Computed values

HISS+SOC gives the (110) facet of In6Ga2Bi in No. 12 (8.5 Å thick film) an electronic density of states near the Fermi level (within about 0.2 eV) of 0.340 states/eV per atom.
GAM predicts that AuCu3In in No. 74 has an electronic density of states near the Fermi level (within about 0.2 eV) of 0.286 states/eV per atom.
vdW-DF2 predicts that the (001) facet of ScNiGa2 in No. 63 (9.6 Å thick film) has an electronic density of states near the Fermi level (within about 0.2 eV) of 0.643 states/eV per atom.
r2SCAN+rVV10 gives the (110) facet of Pd4CuIn in No. 12 (10.4 Å thick film) an electronic density of states near the Fermi level (within about 0.2 eV) of 0.444 states/eV per atom.
r2SCAN+D3(BJ)-ATM gives the (10-11) facet of Ti7Sn4 in No. 166 (4.8 Å thick film) an electronic density of states near the Fermi level (within about 0.2 eV) of 0.858 states/eV per atom.
LDA predicts that a (0001) film of Fe2Co2Ge (about 12 Å thick (on the ordered crystal's own axes), with Mn for the outermost Fe) has an electronic density of states near the Fermi level (within about 0.2 eV) of 0.758 states/eV per atom, a DOS spin polarization near EF of -12.70 % and a max. atomic spin moment ms of 3.382 μB.
r2SCAN predicts that the (110) facet of HfTaMn2 in No. 123 (8.7 Å thick film) has an electronic density of states near the Fermi level (within about 0.2 eV) of 0.702 states/eV per atom, a DOS spin polarization near EF of -60.18 % and a max. atomic spin moment ms of 2.867 μB.
HSE06 predicts that the (100) surface of SrMnSb2 in P4/nmm (6.5 Å film) (remark: not the ground state) has an electronic density of states near the Fermi level (within about 0.2 eV) of 0.419 states/eV per atom, a DOS spin polarization near EF of 56.01 % and a max. atomic spin moment ms of 3.755 μB.